Within optB88-vdW, tungsten-site vanadium in ordered W₀.₅Mo₀.₅O₃ (Pm, no. 6) (site fraction 1/4) (remark: doubtful: it includes the strain energy of another functional's geometry) is found to have a substitution energy of 1.3 eV.

Within r2SCAN+D3(BJ), germanium-site indium (site 2 of 2) in a sheet of AsGeSe (site fraction 1/8) (remark: doubtful: it includes the strain energy of another functional's geometry) is found to have a substitution energy of 0.6 eV.

Within vdW-DF-C09, aluminum-site germanium in AlIn₂N₃ (P3m1, no. 156) (site fraction 1/4) (remark: doubtful: it includes the strain energy of another functional's geometry) is found to have a substitution energy of 3.0 eV.

Within DFT-r2SCAN, aluminum-site titanium (6-fold site) in ordered In₀.₂₅Ga₀.₂₅Al₀.₅Sb (P222, no. 16) (site fraction 1/8) is found to have a substitution energy of -0.2 eV.